Computed values

LAK on r2SCAN geometries gives an In atom (with a share of the trapped electrons; neighbours O at 2.18, 2.19, 2.23 and 2.34 Å; nearest metal Ga at 2.60 Å; 2.74 Å from the defect) at interstitial H (charge -1; as a hydroxyl; nearest metals Ga at 2.4 Å, Ga at 2.4 Å, Ga at 2.5 Å, In at 2.7 Å and In at 2.9 Å) in amorphous In-Ga-Zn oxide (In:Ga:Zn = 1:4:1) (remark: such values missed their lab check, which had only other elements; a learned potential made the glass; metals trap two of the electrons, and in HSE06 such forms are almost never as stable as charge +1; includes a lasting rearrangement of the glass) a quadrupole coupling C_Q of ¹¹⁵In of -315 MHz and a field-gradient asymmetry η of 0.46.
ωB97M-V//ωB97X-D3(BJ) gives gaseous Ru(O)H2⁺ (rearranged, cation of: dihydridooxoruthenium) a ground-state spin multiplicity of 4.
detailed balance with unit sticking on r2SCAN+rVV10//rev-vdW-DF2 predicts that HI adspecies on the Si termination of tetragonal MoSi2(112) (remark: the same calculation in rev-vdW-DF2 missed its lab check on binding energies; some starts fell apart, so it may be short-lived) has a log10 of the desorption rate constant in s⁻¹ (200 °C) of 11.4, a log10 of the desorption rate constant in s⁻¹ (300 °C) of 11.9 and a log10 of the desorption rate constant in s⁻¹ (400 °C) of 12.2.
r2SCAN+rVV10 predicts that an unsupported (111) nanosheet comprising 5 cationic layers of orthorhombic Pca21-HfO2 (polar axis along c, under +1.5% biaxial strain, 1 OH⁻ adsorbed on the positive surface and 1 H⁺ on the negative surface per 46 Å² cell) (remark: not checked against measurements) has a mean bond length of OH bound to 2 cations (at the polarization's positive face) of 2.22 Å and a mean Bader charge of OH bound to 2 cations (at the polarization's positive face) of -0.69 e.
r²SCAN predicts that a free-standing (0001) slab, 1.3 nm thick, of TaN in No. 187 (9 atomic layers, Ta-terminated on both sides, T = 300 K, transport along [1-100]) (remark: not checked against measurements; magnetic here, unlike the bulk, perhaps spuriously; functionals differ widely on its moments; another spin state competes) has a ballistic conductance per width (Fermi level shifted by -0.2 eV) of 9.23 G₀/nm, a ballistic conductance per width (Fermi level shifted by -0.1 eV) of 7.54 G₀/nm, a ballistic conductance per width (Fermi level shifted by +0.1 eV) of 5.55 G₀/nm and a ballistic conductance per width (Fermi level shifted by +0.2 eV) of 4.96 G₀/nm.
HSE06 (partly with r2SCAN force constants) + T-matrix predicts that substitutional molybdenum on the boron site in zinc blende BP in No. 216 (defect charge +1, spin magnetic moment 2 μB) (remark: not checked against measurements; leaves out scattering by the defect's spin or reorientation; from a small supercell, whose images affect the defect strongly) has a resonant phonon-scattering frequency of 3.0 THz.
r2SCAN with semicore states gives a Ga atom (bonded to 4 O at 1.80 to 1.88 Å) in low-density a-InGaZnO4 (ρ = 5.53 g/cm³) (defect-free, melt-quenched sample 1) (remark: such values missed their lab check; a learned potential made the glass) a quadrupole coupling C_Q of ⁷¹Ga of -11.8 MHz.
r2SCAN-D4//ωB97X-D3(BJ) predicts that the product complex of the gas-phase silylation ScCp2Cl + SiH4 → Sc(SiH3)Cp2 + HCl (S = 0) (remark: not checked against measurements) has an enthalpy at 298 K relative to the separated reactants of 154.1 kJ/mol.
LDA on r2SCAN+rVV10 geometries predicts that an unsupported (101) nanosheet comprising 8 cationic layers of orthorhombic Pca21-ZrO2 (polar axis along c, 2 O per surface replaced by 2 F each, per 37 Å² cell) (remark: not checked against measurements; includes the effect of the field from its faces' net charge; it may have no barrier to the lower form; only metastable) has an excess energy per surface area (mean of both faces, relative to the crystal and free HF and H2O at 0 K) of -0.207 J/m², an energy relative to the bulk monoclinic (P21/c) phase and free HF and H2O at 0 K of -19.7 meV per cation and an energy change from the bare film (per O replaced by 2 F, taking up HF and giving off H2O, negative if favorable) of -2.580 eV.
transition-state theory with Eckart tunneling on PW6B95-D3(BJ)//ωB97X-D3(BJ) gives the gas-phase reaction HfCpCl3 + SiH3OH → Hf(OSiH3)Cl3 + CpH (second reactant: a molecular model of a lone silanol, in its smallest model; surface modeled: silica) (remark: not checked against measurements) a log10 of the rate constant in cm³ molecule⁻¹ s⁻¹ (100 °C, high-pressure limit) of -25.2, a log10 of the rate constant in cm³ molecule⁻¹ s⁻¹ (200 °C, high-pressure limit) of -23.2, a log10 of the rate constant in cm³ molecule⁻¹ s⁻¹ (300 °C, high-pressure limit) of -21.8 and a log10 of the rate constant in cm³ molecule⁻¹ s⁻¹ (400 °C, high-pressure limit) of -20.8.
PBEsol + Landauer transport gives silicon at a Σ7 (321)[-111] symmetrical tilt grain boundary in face-centered cubic iridium (taking the place of iridium atoms, 3.62 solute atoms per square nanometre) (remark: the same calculation in r2SCAN missed its lab check on pure metals' clean boundaries; the solute changed the boundary's structure; the functionals differ widely on the added resistance; may not be converged) a specific resistance added to the clean boundary's of -0.060 fΩ m², a specific resistance of 0.664 fΩ m², a mean electron reflection probability of 57.3 % and a Landauer conductance per area of 0.8623 ×10¹⁵ S/m².
r²SCAN gives a solute C atom at the [001] symmetric tilt CSL boundary Σ17(410) in fcc Cu (replacing the most tightly squeezed copper atom, one solute atom for every 0.79 nm²) (remark: this method missed its lab check) a segregation energy from an interstitial site in bulk Cu (negative if bound) of -0.22 eV.
transition-state theory with Eckart tunneling on ωB97M-V//ωB97X-D3(BJ) (ωB97X-V for some structures) predicts that the gas-phase reaction MoOF4 + SiH(OSiH3)3 → MoH(O)F3 + SiF(OSiH3)3 (second reactant: a molecular model of a hydride; surface modeled: silica) (remark: not checked against measurements; part of the path wasn't followed, so the barrier may be higher) has a log10 of the reaction probability per collision (100 °C, high-pressure limit) of -14.5, a log10 of the reaction probability per collision (200 °C, high-pressure limit) of -12.7, a log10 of the reaction probability per collision (300 °C, high-pressure limit) of -11.5 and a log10 of the reaction probability per collision (400 °C, high-pressure limit) of -10.7.
B3LYP-D4/C-PCM gives the second intermediate of Si-O bond breaking in the aqueous etching of SiO2 by H3PO4 (modeled with the Si(OSiH3)F2-OSiH3 cluster) (3 further explicit waters, etchant at 1 mol/L, associative path; at this point: adduct) a Si-O distance (bond to the leaving group) of 1.888 Å.
r2SCAN + dilute-defect thermodynamics with r2SCAN vibrations gives a native platinum interstitial in PtAl in No. 198 (lowest-energy non-dumbbell interstitial found, in an open site) (remark: not checked against measurements) a log10 of the equilibrium concentration per lattice site at 400 °C (stoichiometric crystal) of -27.7, a log10 of the equilibrium concentration per lattice site at 400 °C (0.2 at.% excess Al) of -34.4 and a log10 of the equilibrium concentration per lattice site at 400 °C (0.2 at.% excess Pt) of -23.4.
HSE06 on r2SCAN geometries gives an O atom (bonded to 2 Ga and 2 Zn; 3.12 Å from the defect) at an O vacancy holding one H (charge +1; as H on metal; the missing O was bonded to 1 In and 3 Ga; nearest metals Ga at 1.6 Å, Ga at 2.3 Å, In at 2.4 Å, Ga at 2.5 Å and Ga at 3.1 Å) in amorphous In-Ga-Zn oxide (In:Ga:Zn = 1:3:2) (remark: such values missed their lab check; a learned potential made the glass) a quadrupole coupling C_Q of ¹⁷O of 3.98 MHz.